- Br-passivated 2×1 Si(100) surface with each dimer atom capped by a single Br, one impact of a neutral 5 eV Cl atom, normal-incidence trajectory, lateral offset 0.93 Å from Br (2.1 Å above top) and 0.70 Å from Si (at top), T = 0 K, depths from the top host atom (positive into the slab): r2SCAN molecular dynamics (remark: one trajectory, not a mean) projectile depth after 75.3 fs -3.43 Å, projectile depth after 93.8 fs -3.48 Å, projectile depth after 133.1 fs -3.71 Å, projectile depth after 174.6 fs -4.45 Å, projectile depth after 195.1 fs -4.91 Å, projectile depth after 237 fs -5.80 Å
- hydroxylated monoclinic HfO2(-111), with 2.3 terminal OH and 2.3 bridging OH per nm², after 4.6 exchanges per nm² of OH for F, one impact of a neutral 25 eV Ar atom, incident along the normal, aimed at a point 0.1 Å from the highest Hf atom, on a line that passes 1.88 Å from F 0.6 Å above the top and 0.10 Å from Hf 0.4 Å below the top, slab at 0 K, depths below the host's highest atom, negative above it: r2SCAN molecular dynamics (remark: one trajectory, not a mean) projectile depth after 39.4 fs -1.49 Å, projectile depth after 48.5 fs -2.14 Å, projectile depth after 57.4 fs -2.78 Å, projectile depth after 66.3 fs -3.43 Å
- initially bare TiN(100), after adding 8.4 Cl per nm², one impact of a neutral 25 eV Ar atom, impinging along the normal 0.1 Å from the top atom (Cl), path 0.10 Å from Cl raised 2.2 Å above the top and 0.10 Å from Ti at the top, 0 K substrate, depth positive below the host's top atom, negative above: r2SCAN molecular dynamics (remark: one trajectory, not a mean) projectile depth after 62.6 fs -3.74 Å, projectile depth after 85.7 fs -4.29 Å, projectile depth after 108.1 fs -4.85 Å, projectile depth after 129.8 fs -5.40 Å
- amorphous Al2O3 with no surface termination, one impact of a neutral 15 eV Ar atom, along the surface normal, targeted 0.1 Å off the highest Al atom, path 0.10 Å from Al (0.5 Å below the top) and 1.69 Å from O (at the top), 0 K slab, depth zero at the host's highest atom, positive downward: r2SCAN molecular dynamics (remark: one trajectory, not a mean; a learned potential made the glass) projectile depth after 1.3 fs -3.39 Å, projectile depth after 8.9 fs -2.74 Å, projectile depth after 16.6 fs -2.09 Å, projectile depth after 24.4 fs -1.44 Å, projectile depth after 31.7 fs -0.97 Å, projectile depth after 41 fs -0.83 Å
- monolayer of WS2, one impact of a neutral 15 eV Ar atom, incident along the normal, on a line that passes 0.49 Å from S at the top and 1.42 Å from W 1.6 Å below the top, slab at 0 K, depths below the host's highest atom, negative above it: r2SCAN molecular dynamics (remark: one trajectory, not a mean) projectile depth after 69 fs -1.48 Å, projectile depth after 83.9 fs -2.08 Å, projectile depth after 96.5 fs -2.68 Å, projectile depth after 108.7 fs -3.28 Å, projectile depth after 120.9 fs -3.88 Å
- amorphous SiO2 with 4.1 Si-CH3 per nm², one impact of a neutral 25 eV Xe atom, normal incidence (θ = 0°), target point 0.1 Å from the highest Si atom, passing 1.28 Å from H 1.7 Å above the top and 1.40 Å from C 0.8 Å above the top, slab held at 0 K, depth below the uppermost host atom (negative values above it): r2SCAN molecular dynamics (remark: one trajectory, not a mean; a learned potential made the glass) projectile depth after 64.3 fs -1.29 Å, projectile depth after 74.8 fs -0.98 Å, projectile depth after 155.8 fs -0.52 Å, projectile depth after 236.5 fs -0.96 Å, projectile depth after 357.6 fs -2.36 Å, projectile depth after 438.6 fs -3.40 Å
- Pt(111) without adsorbates, one impact of a neutral 4 eV Xe atom, 45° off-normal incidence, aimed along a line 0.89 Å from one top-layer Pt atom and 1.11 Å from another, substrate temperature 0 K, depths relative to the highest substrate atom, negative above it: r2SCAN molecular dynamics (remark: one trajectory, not a mean) projectile depth after 148.4 fs -2.06 Å, projectile depth after 178.4 fs -2.19 Å, projectile depth after 214.4 fs -2.60 Å, projectile depth after 250.4 fs -3.06 Å, projectile depth after 322.4 fs -4.00 Å, projectile depth after 358.4 fs -4.46 Å
- β-Si3N4(0001) slab with 6.0 Si–H groups and 6.0 NH groups per nm², one impact of a neutral 25 eV Ar atom, normal incidence, aimed 0.1 Å from the highest Si atom, on a line passing 0.90 Å from an H 1.0 Å above the top and 0.10 Å from an Si 0.1 Å below the top, slab at 0 K, depths below the host's highest atom, negative above it: r2SCAN molecular dynamics (remark: one trajectory, not a mean) projectile depth after 55.2 fs -1.33 Å, projectile depth after 72.6 fs -1.93 Å, projectile depth after 89.8 fs -2.56 Å
- Si0.5Ge0.5(100)-(2×1), with one Cl on each dimer atom, one impact of a neutral 50 eV Ar atom, incident along the normal, aimed at a point 0.1 Å from the highest atom, which is Cl, on a line that passes 0.10 Å from Cl 2.0 Å above the top and 0.75 Å from Ge at the top, slab at 0 K, depths below the host's highest atom, negative above it: r2SCAN molecular dynamics (remark: the slab is thin for this impact; one trajectory, not a mean) projectile depth after 0.8 fs -5.71 Å, projectile depth after 5 fs -5.06 Å, projectile depth after 9.2 fs -4.41 Å, projectile depth after 13.5 fs -3.76 Å, projectile depth after 18.8 fs -3.14 Å, projectile depth after 20 fs -3.06 Å
- bare MgO(100) slab, one impact of a neutral 25 eV H atom, incident along the normal, aimed at a point 0.1 Å from the highest Mg atom, on a line that passes 0.10 Å from Mg at the top and 0.09 Å from O 2.1 Å below the top, slab at 0 K, depths below the host's highest atom, negative above it: r2SCAN molecular dynamics (remark: the pseudopotentials make the closest collision's repulsion too high; one trajectory, not a mean) projectile depth after 0.1 fs -3.31 Å, projectile depth after 1 fs -2.68 Å, projectile depth after 1.9 fs -2.05 Å, projectile depth after 2.9 fs -1.42 Å, projectile depth after 3.9 fs -0.80 Å, projectile depth after 4.4 fs -0.61 Å
- W(110) without adsorbates, one impact of a neutral 25 eV H atom, projectile launched perpendicular to the surface, aimed to miss top-layer tungsten by 0.87 Å and tungsten 2.1 Å deep by 0.84 Å, 0 K substrate, depths taken from the highest host atom, negative above it: r2SCAN molecular dynamics (remark: one trajectory, not a mean; leaves out the loss to the electrons, which may be larger) projectile depth after 55.2 fs -2.63 Å